DFT results

optB88-vdW gives HfZr2MoC2N2 in Cm ((1,1) superlattice) a formation energy of -1.0 eV/atom.
GGA-PBE gives Al2SbAs in Pmm2 (3 + 3 superlattice) a formation energy of -0.3 eV/atom.
r²SCAN gives BaSrPt2As2 in P-3m1 ((1,1) superlattice) (remark: doubtful: it includes the strain energy of another functional's geometry) a formation energy of -1.1 eV/atom.
rev-vdW-DF2 predicts that a two-dimensional (2D) nanosheet of ZrTe2 (remark: doubtful: it includes the strain energy of another functional's geometry) has a formation energy of -0.8 eV/atom.